Calculated properties

## Pt9MnZr2 in P4/mmm, No. 123
PBEsol results
K_0: 247 GPa